crystal  space group  case  theory  enthalpy of solution of Cu [eV]  Cu dissolution enthalpy under solute-saturated conditions [eV]  volume change per Cu solute atom [Å^3]  excess of the dissolution enthalpy at saturation over its element-referenced value [eV]
W5Si3  P4/nmm  dilute Cu solute  DFT (LDA)  0.94  0.94  -0.7  0.00
Zr4TiCN4  I4/m  dilute Cu solute  DFT (r2SCAN)  1.89  1.89  -1.6  0.00
Hf2GaC  P63/mmc  dilute Cu solute  DFT (r2SCAN)  1.02  1.21  -1.2  0.19
TaMoB2  Amm2  dilute Cu solute  DFT (r2SCAN)  1.32  1.32  7.2  0.00
Fe3Co2B3  I-42m  dilute Cu solute  DFT (r2SCAN)  0.47  0.47  -0.3  0.00
tetragonal Mo5Si3  I4/mcm  dilute Cu solute  DFT (r2SCAN)  0.33  0.33  0.3  0.00
VRe4C3  P-6m2  dilute Cu solute  DFT (r2SCAN)  1.91  1.91  0.5  0.00
W2Si  I4/mcm  dilute Cu solute  DFT (r2SCAN)  0.60  0.60  0.2  0.00
V8C7  P4332  dilute Cu solute  DFT (r2SCAN)  2.67  2.67  0.3  0.00
ScReIr6  Fm-3m  dilute Cu solute  DFT (r2SCAN)  -0.06  -0.06  -1.1  0.00
W7Re2B4C7  P3m1  dilute Cu solute  DFT (r2SCAN)  2.77  2.77  -0.7  0.00
TiTa2N2  R-3m  dilute Cu solute  DFT (r2SCAN)  1.46  1.46  -2.2  0.00
Nb3SiC  Cmcm  dilute Cu solute  DFT (r2SCAN)  -0.08  -0.08  0.1  0.00
W2MoN3  P4/mmm  dilute Cu solute  DFT (r2SCAN)  2.07  2.07  6.3  0.00
UCo2B2  I4/mmm  dilute Cu solute  DFT (PBEsol)  1.11  1.11  0.9  0.00
Heusler Co2FeGe  Fm-3m  dilute Cu solute  DFT (r2SCAN)  0.21  0.21  -3.8  0.00